formula	space group	system	functional	result
Hf5ZrO6	P-6	+1.5% shear strain between [1-100] and [0001]	DFT (PBEsol)	average DOS within approximately ±0.4 eV of the Fermi level 0.064 states/eV per atom; ΔE vs. the undeformed cell 1.264 meV atom⁻¹; shear stress τ 2.193 GPa
W2GaC	Cm	-	DFT (PBEsol)	average DOS within approximately ±0.4 eV of the Fermi level 0.568 states/eV per atom
CrNTi	P4/nmm	-	hybrid DFT (HSE06)	average DOS within approximately ±0.4 eV of the Fermi level 0.355 states/eV per atom
GeGa4STe6	P-3m1	-	TASK	average DOS within approximately ±0.4 eV of the Fermi level 0.247 states/eV per atom
Ca3AuIn2	P4/mmm	-	DFT (r2SCAN)	average DOS within approximately ±0.4 eV of the Fermi level 0.484 states/eV per atom; highest Γ-point phonon frequency of the simulation cell 198.2 cm⁻¹
AuPdSn	Pmn21	on the lattice of AuInSn	HISS+SOC	average DOS within approximately ±0.4 eV of the Fermi level 0.426 states/eV per atom
Ag₂AuCa₃Pt₃Sr₃	C2	-	r2SCAN+SOC	average DOS within approximately ±0.4 eV of the Fermi level 0.398 states/eV per atom
TiAg	P-3m1	2 + 2 superlattice	rMS-RPBEl	average DOS within approximately ±0.4 eV of the Fermi level 0.867 states/eV per atom
CGe₅	Imm2	-	hybrid DFT (HSE06)	average DOS within approximately ±0.4 eV of the Fermi level 0.033 states/eV per atom
Fe₂LaLuO₆	R32	-	DFT (PBEsol)	average DOS within approximately ±0.4 eV of the Fermi level 0.550 states/eV per atom; spin polarisation in the vicinity of the Fermi level -62.49 %; maximum local spin moment 2.461 μB
Cr3MnSn2	P4mm	-	N12	average DOS within approximately ±0.4 eV of the Fermi level 1.099 states/eV per atom
titanium monotelluride	Pnma	-	DFT (r2SCAN)	average DOS within approximately ±0.4 eV of the Fermi level 0.688 states/eV per atom